trigonal TaSi4C5 (P3m1) / PET-OMat-S (machine-learned potential) (remark: without LO-TO splitting) / highest zone-center phonon 842 cm⁻¹
orthorhombic SnGe (Imm2), under uniaxial strain of +3.6% in the [010] direction, other dimensions fixed / PET-OMAD-S (machine-learned potential) / energy relative to the unstrained cell 9.116 meV/atom / uniaxial stress, positive in tension 2.717 GPa
rhombohedral ZrCdAu6Se6 (R3), +1.5% biaxial strain parallel to (0001) / DFT-PBEsol / volume 24.6 Å³ per atom
β-Li3PO4, uniaxial [001] strain of +1.6% / rSCAN / hole mass (harmonic mean over directions) 3.345 m_e
monoclinic SnGeO4 (P21/c), (100) in-plane biaxial strain of +1.5%, no out-of-plane cell relaxation / rigid-ion Morse (force field) / energy relative to the unstrained cell 7.938 meV/atom / mean in-plane stress, positive in tension 7.677 GPa
3R-MoTe2 (R3m), at 1 GPa / rev-vdW-DF2 / density 7.757 g/cm³ / mean distance to the nearest neighbour 2.733 Å / shortest distance from Mo to another atom 2.732 Å; vs experiment: MoTe2 (P63/mmc) at ambient pressure: density 7.7 g/cm³
trigonal SnVSrBaO6 (P3m1) / DFT-PBEsol / largest spin moment on one atom 0.771 μB
tetragonal Cu2CdZnF8 (I422) / DFT-PBE / largest spin moment on one atom 0.706 μB
trigonal PtLi2C2 (P-3m1), uniaxial [11-20] strain of +1% / DFT (r2SCAN) / lattice constant c 5.188 Å / density 5.815 g/cm³ / mean distance to the nearest neighbour 1.803 Å / shortest distance from C to its first shell of neighbours 1.262 Å / longest distance from C to its first shell of neighbours 1.262 Å / mean transverse strain -0.365 %
monoclinic MoWAl2 (C2/m), -1% biaxial strain parallel to (001) / DFT (r2SCAN) / density of states within about 0.2 eV of the Fermi level 0.486 states/eV per atom / mean Fermi velocity 6.939 10⁵ m/s / energy relative to the unstrained cell 4.104 meV/atom / mean in-plane stress, positive in tension -4.335 GPa
rhombohedral InS (R3m), in the unit cell of InSe / PBE+rVV10L / calculated smallest direct gap 0.368 eV; vs experiment: unstrained InS (β, orthorhombic): smallest direct gap 2.58 eV
rock-salt ZrN (Fm-3m) / PET-OMAD-S (machine-learned potential) / formation energy -1.97 eV per atom; vs experiment: formation enthalpy -365.3 kJ/mol, or -1.8928 eV/atom (298.15 K)
rhombohedral Ag2SiTeO6 (R3), +2.4% biaxial strain parallel to (0001) / DFT (LDA) (remark: doubtful) / energy relative to the unstrained cell 11.60 meV/atom
rhombohedral Al2CuCo2 (R-3m) / PET-OMat-S (machine-learned potential) / shear modulus (Hill average) 55.26 GPa / Young's modulus (Hill average) 145.3 GPa / elastic constant C11 192.0 GPa / elastic constant C12 109.8 GPa / elastic constant C13 77.23 GPa / elastic constant C33 266.2 GPa
orthorhombic SnGe3O8 (Immm) / DFT (LDA) / volume 10.1 Å³ per atom
MgO, ultrathin sheet / WC / electron affinity 1.21 eV